[DFT-LDA] Rb2TiCl4Br2 [I4/mmm] (remark: doubtful: it includes the strain energy of another functional's geometry): ΔH_f = -2.0 eV atom⁻¹
[optB88-vdW] SrAg2Al2 [Cmme], Ge at the Al position (4-fold site), 1/12 substitution (remark: doubtful: it includes the strain energy of another functional's geometry): substitution energy = 0.2 eV
[optB88-vdW] TaTe5 [Cmcm], isolated sheet, 1L: work function = 4.2 eV
[DFT-LDA] Co4ZnGa3 [P4/mmm] (remark: doubtful: it includes the strain energy of another functional's geometry): ΔH_f = -0.3 eV atom⁻¹
[DFT (PBEsol)] Eu2PI [R-3m], (11-20) face, 4.3 Å thick: EA = 2.4 eV
[HSE06 hybrid DFT] Ca5Zn4Ge, (110) film, about 10 Å thick (on the ordered crystal's own axes): electronic DOS in a window of about ±0.2 eV centered on the Fermi energy = 0.543 states/eV per atom
[HSE06 hybrid DFT] HfNiSi3 [Cmmm], (100) face, 5.8 Å thick (remark: doubtful: it includes the strain energy of another functional's geometry): specific surface energy = 1.6 J/m2
[LAK] TaW2Mo5 [P42/mmc] (remark: doubtful: it includes the strain energy of another functional's geometry): ΔH_f = -0.1 eV atom⁻¹
[HSE06 hybrid DFT] stannite Cu2CdSnSe4 [I-42m], S substituting for Se, 1 in 16 (remark: doubtful: it includes the strain energy of another functional's geometry): substitution energy = 0.0 eV
[MACE-MPA-0 (machine-learned potential)] Ga2AlAsTe2S [Cm]: VRH shear modulus G = 19.30 GPa, modulus of elasticity (Hill average) = 48.56 GPa, ω_max(Γ) of the simulation cell = 449.2 1/cm, mixing energy relative to Ga2AlAsTe3 and Ga2AlAsS3 in the Cm structure = -11.46 meV per atom, Poisson's ratio (Hill) = 0.258, speed of sound (longitudinal, polycrystalline) = 3.630 km/s
[DFT (PBEsol)] B5N4P [I-4m2]: ΔH_f = -0.9 eV atom⁻¹
[r2SCAN+D4] InSiTe3 [P-31m], Bi substituting for Si, 8.33% Bi (remark: doubtful): total spin magnetic moment of the cell = 0.500 μB, maximum atom-resolved spin moment = 0.095 μB
[HSE06 hybrid DFT] Ti9ZnIn2 [P4/mmm]: electronic DOS in a window of about ±0.4 eV centered on the Fermi energy = 0.848 states/eV per atom
[r2SCAN meta-GGA] LaAuS2 [Pmma], neutral S self-interstitial, 32-atom simulation cell: max. displacement of host atoms = 1.028 angstrom
[SevenNet-l3i5 (machine-learned potential)] BaAg2VSe3S [P1] (remark: doubtful: it relaxed to a cell whose proportions differ from the given one's by over 8%): ΔH_f = -0.8 eV atom⁻¹
[r2SCAN meta-GGA] PtNi2 [Cmcm], (010) face, 11.0 Å thick: electronic DOS in a window of about ±0.2 eV centered on the Fermi energy = 1.019 states/eV per atom, maximum atom-resolved spin moment = 0.959 μB
[DFT (PBEsol)] antiperovskite Rb3AuO [Pm-3m], neutral O vacancy, 40-atom cell, from the pure elements (remark: doubtful): E_form = 2.2 eV
[r2SCAN+SOC] Sc3SiC [Pm-3m], Al substituting for Si, 1 in 7: electronic DOS in a window of about ±0.4 eV centered on the Fermi energy = 0.402 states/eV per atom
[PET-OMAD-S (machine-learned potential)] SrAg4 [I4/mmm]: mean atomic volume = 22 Å³/atom
[AM05] Sr2NiCuSb2 [P-6m2], Co at the Ni position, 1/4 substitution: DOS spin polarization near E_F = -22.95 %, total spin magnetic moment of the cell = 1.482 μB, maximum atom-resolved spin moment = 1.286 μB
[r2SCAN meta-GGA] Mg3BN3 [P4/mmm], Pb substituting for B, 1 in 8: calculated maximum gap around the Fermi energy = 1.149 eV, calculated occupied-unoccupied gap = 0.000 eV
[r2SCAN meta-GGA] La3GeSe2 [Immm], neutral La vacancy (site 2 of 2), 30-atom cell: mean radial displacement of the defect's first coordination shell (positive outward) = 0.090 angstrom, max. displacement of host atoms = 0.101 angstrom
[r2SCAN meta-GGA] IrBiO4, slab model of the (001) surface, about 7 Å thick, orientation given in the ordered crystal's axes, with arsenic in place of the outermost bismuth: EA = 6.0 eV
[DFT (PBEsol)] BaScAgS2Se [Cmcm], (110) face, 3.8 Å thick: specific surface energy = 0.6 J/m2